First-principles data

elementary step *N<sub>2</sub>H<sub>4</sub> → 2 *NH<sub>2</sub> on Ir(211) in the presence of 1.8 preadsorbed CH<sub>2</sub>CHCH<sub>2</sub> species per nm², supercell area of 1.09 nm² / harmonic transition-state theory on rev-vdW-DF2 (remark: this method missed its lab check on clean surfaces' barriers; any barrier to entering the layer is left out) / log₁₀ of the reaction probability per gas-surface collision at 300 °C, without blocking by the layer: 0.0
ordered Hf<sub>0.5</sub>Zr<sub>0.5</sub>O<sub>2</sub> in Pc, no. 7, W–Si defect pair (W<sub>Hf</sub>–Si<sub>Hf</sub>), polar orthorhombic phase, Hf and Zr in alternate (001) planes, charge -1, spin 3/2, about C1 symmetry, nucleus: Zr with 7 O at 2.05 to 2.28 Å, 3.42 Å from the atom with the most spin / DD-PBE0 on HSE06 geometries (remark: not checked against measurements) / ⁹¹Zr quadrupole coupling constant C<sub>Q</sub>: 14.2 MHz
La<sub>2</sub>O<sub>3</sub> (0001) (hexagonal, hydroxylated, 10.0 OH/nm²), reaction O-Ti(NMe2)3* + H2O → O-Ti(NMe2)2(OH)* + HNMe2 (co-reactant's ligand exchange; following O-H* + Ti(NMe2)4 → O-Ti(NMe2)3* + HNMe2; the grafted Ti is bonded to one O and one OH of the surface), 1.20 nm² supercell / ωB97M-V//r2SCAN+rVV10 (remark: r2SCAN+rVV10 missed its lab check on barriers; the barrier may be largely the molecule's release from another site) / E<sub>a</sub> (relative to the adsorbed state): 0.26 eV / apparent activation energy (TS relative to the separated reactants): -0.42 eV / E<sub>a</sub>,rev (from adsorbed products): 0.39 eV / effective energy barrier including the desorption step (largest climb from any state to any later state): 0.26 eV
In vacancy close to the interface between Al<sub>2</sub>O<sub>3</sub> and the cation-terminated (001) surface of In<sub>0.5</sub>Ga<sub>0.5</sub>As, 9.3 Å into the In0.5Ga0.5As from interface 2, the lower cation-terminated (001) face of In0.5Ga0.5As against Al2O3, at a site bonded to 4 As, Fermi level at the VBM of In0.5Ga0.5As, against tetragonal In / HSE06 (remark: one site in one model; the defect moves or rebonds away from this site; not converged with the cell's size; a hybrid's energy for a metal is a doubtful reference; not checked against measurements) / formation energy (q = 0): 3.64 eV
Hf<sub>0.5</sub>Zr<sub>0.5</sub>O<sub>2</sub> (polar orthorhombic Pca2₁) doped with Sr on 3.12% of the cation sublattice and charge-balanced by vacancies on 1.56% of O sites, in-plane lattice fixed to the polar phase's (111) plane at -2% biaxial strain, most stable orientation of this phase, one Zr<sub>16</sub>Hf<sub>15</sub>SrO<sub>63</sub> special quasirandom structure / r2SCAN+rVV10 / cell volume normalised by the number of cation sites: 32.99 Å3 / average in-plane stress (positive = tensile, negative = compressive): -8.1 GPa
short-circuited VN(111)/GaN(0001)/VN(111) capacitor with a wurtzite film and V-terminated electrodes, 8-cation-layer monodomain film, rock-salt VN electrodes strained to match it / LDA on r2SCAN+rVV10 geometries (remark: the same calculation in HSE06 missed its lab check; an interface reacted; carriers spilled into the film in r2SCAN+rVV10, so barriers and fields reflect a pinned band edge, not the interface; in GaN, electron barriers came out too high and hole barriers too low) / φ<sub>Bn</sub> at the interface where P points from the electrode into the film: -0.76 eV / E<sub>C</sub> − E<sub>F</sub> at the interface that the polarisation points towards: 1.25 eV / p-type Schottky barrier with polarisation pointing away from the interface: 2.68 eV / φ<sub>Bp</sub> at the interface where P points from the film into the electrode: 0.67 eV
indium zinc oxide (amorphous, 1 In per 5 Zn), O atom (bonded to 2 In and 2 Zn at 1.88 to 2.30 Å), quenched sample no. 3, free of defects / HSE06 on r2SCAN geometries (remark: such values missed their lab check; a learned potential made the glass) / ¹⁷O QCC (C_Q): -2.23 MHz
wurtzite gallium(III) nitride in P6<sub>3</sub>mc, no. 186, Li–Fe defect pair (Li<sub>i</sub>–Fe<sub>Ga</sub>), most stable geometry for each charge state / DD-r2SCAN (remark: not checked against measurements) / lowest principal value of the elastic dipole tensor for q = +1, E<sub>F</sub> = E<sub>VBM</sub> (positive = expansive): 5.1 eV / middle of the three eigenvalues of the elastic dipole P, charge state q = +1, Fermi level pinned at the VBM, P > 0 for expansion: 9.0 eV / elastic dipole tensor, max. principal value (q = +1, E<sub>F</sub> at VBM, > 0 for expansion): 9.2 eV